Calculated properties

Crystal; Space group; Case; Theory; E_surf of the energetically most favourable (102) termination [J/m2]
Sc4NiTe; Pnma; face: (1 0 2); r2SCAN+rVV10; 0.93